compound & space group & system & functional & mobility of electrons in the cell [cm²/(V s)] & mobility of holes in the cell [cm²/(V s)] \\
\hline
Al4 As8 Ga1 In3 & #111 & light: sun, lifetime: 1, gap: HSE06, bands: semilocal & AMSET (on r2SCAN's bands) & 1883.4 & 184.4 \\